Calculated properties

| crystal | space group | system | method | remark | result |
|---|---|---|---|---|---|
| Ta6FeAl2 | P-62m | - | SevenNet-l3i5 (machine-learned potential) | - | heat of formation -0.19 eV atom⁻¹ |
| Cu2CdGeSSe3(010) | Cm, monoclinic | t_film = 12.0 Å | r²SCAN | - | E_vac − E_VBM 5.46 eV |
| Ba2Au5Ga | - | (100) slab, film thickness ~10 Å, plane indexed on the ordered lattice, Zn replacing the outermost Au atoms | r²SCAN | - | density of states N(E) averaged over approximately EF ± 0.2 eV 0.511 states/eV per atom |
| CsMgAgSe2 | C2/m | neutral Ag vacancy, 30-atom cell | revPBE0 | doubtful | calculated maximum gap around the Fermi energy 2.166 eV |